CN on Mo(110), in-plane cell area 1.12 nm² by optB88-vdW//rev-vdW-DF2 => adlayer formation energy per adsorbate at 0.9 nm⁻², from CH₄(g), NH₃(g) and H₂(g) 0.43 eV, adlayer formation energy per adsorbate at 1.8 nm⁻², from CH₄(g), NH₃(g) and H₂(g) 0.36 eV, adlayer formation energy per adsorbate at 2.7 nm⁻², from CH₄(g), NH₃(g) and H₂(g) 0.44 eV, adlayer formation energy per adsorbate at 3.6 nm⁻², from CH₄(g), NH₃(g) and H₂(g) 0.47 eV, adlayer formation energy per adsorbate at 4.5 nm⁻², from CH₄(g), NH₃(g) and H₂(g) 0.57 eV, adlayer formation energy per adsorbate at 5.3 nm⁻², from CH₄(g), NH₃(g) and H₂(g) 0.65 eV
adsorbed NH₂ layer on the Si-terminated (021) surface of C49-phase TiSi₂ (lattice constants a < c < b), in-plane cell area 1.36 nm² by r²SCAN+rVV10//rev-vdW-DF2 (remark: not checked against measurements; the surface itself rearranges; may be far too high, as forms that rebuild the surface were set aside) => average formation energy per adsorbate at a coverage of 16.2 nm⁻², relative to gas-phase NH₃ and H₂ -0.25 eV